First-principles data

Q: What does HSE06 on r2SCAN geometries give for an O atom (bonded to 1 In, 1 Ga and 1 Zn; 3.20 Å from the defect) at an O vacancy (charge 0; the missing O was bonded to 1 In, 1 Ga and 1 Zn; nearest metals In at 1.9 Å, Zn at 2.0 Å, Ga at 2.0 Å, Zn at 3.2 Å and Zn at 3.3 Å) in amorphous phase of In-Ga-Zn-O with 1:1:4 cation stoichiometry (remark: such values missed their lab check; a learned potential made the glass; it may ionize in a larger cell)?
A: The ¹⁷O quadrupolar coupling constant C_Q is 3.71 MHz.

Q: What does r2SCAN+rVV10 give for the reaction HfCl4 → HfCl3* + Cl* at a full inhibitor layer of butyl(dimethylamino)dimethylsilane (bound by SiMe2(nBu)(NMe2) → SiC8H20N* + ½ H2; 2.0 per nm²), less one molecule per cell, on clean W(110) (cell footprint 1.48 nm²) (remark: not checked against measurements)?
A: The adsorbed-product state energy with respect to the isolated reactants is -2.61 eV.

Q: What does ωB97X-D3(BJ) give for gaseous MoO2Cl2(OH2)⁺ (doublet, cation of: aquadichlorodioxomolybdenum)?
A: The q$_{Hirshfeld}$(Mo) is 0.96 e, the Hirshfeld charge on each terminal O atom bonded to the central Mo is -0.22 e, the least positive Hirshfeld charge at a single Cl center is 0.03 e, the maximum Hirshfeld atomic charge q$_{max}$(Cl) is 0.10 e, the Hirshfeld charge on the aqua ligand is 0.35 e and the Hirshfeld spin population on the Mo atom is 0.00.

Task: estimate the B3LYP-D4/C-PCM result for the aqueous cleavage of the Si-Si bond of Si(SiH3)2(OH)-SiH3 (a cluster model of silicon) by water (helped by NH3) (3 further explicit waters, etchant at 1 mol/L, associative path) (remark: this method missed its lab check; rough, as its top isn't a saddle).
Answer: Gibbs free energy at 25 °C of the upper point relative to the lower point (points taken from the ωB97M-V barrier) 87.6 kJ/mol